Computed values

r2SCAN+rVV10 predicts that ZnGa2Te4 (space group I-42m) has an E_above_hull of 7 meV per atom, a cohesion energy of 2.98 eV atom⁻¹, a calculated density of 5.67 g/cm3 and a ΔEf with SOC of -0.432 eV atom⁻¹. In the lab, ZnGa2Te4 (defect chalcopyrite (uncertain)) shows a density of 5.67 g/cm³. r2SCAN+rVV10 predicts that Fr2NaYbAt6 (space group Fm-3m) has a ηQ(At) of 0.00. DFT (r2SCAN) gives tetragonal Mg5PdPt4 (space group #123) a bulk elastic modulus of 130 GPa. DFT (r2SCAN) gives rhombohedral Cr3Nb2Si (space group #166) (remark: metallic, and in good metals electrons carry most of the heat) a Pugh's ductility index (B/G) of 1.94, a longitudinal sound velocity vL of 7.33 km/s, a sound velocity vT (shear mode) of 4.06 km/s, a mean acoustic wave velocity of 4.52 km/s, a θD of 562 K and a minimum lattice thermal conductivity κ_min of 1.5 W/(m·K).